Computed values

Task: estimate the DD-PBE0 on HSE06 geometries result for Pd on Ga's site in zinc-blende GaAs (F-43m) (charge 0, spin 3/2, about Td symmetry, nucleus: Pd with 4 As at 2.45 to 2.46 Å, part of the defect and with the most spin) (remark: transition-metal guests' couplings missed their lab check; the ground state is unsure; the orbital term is left out, and may be large).
Answer: Fermi contact hyperfine coupling of ¹⁰⁵Pd 22.8 MHz and anisotropic hyperfine parameter b for ¹⁰⁵Pd (A∥ = a + 2b) 0.00 MHz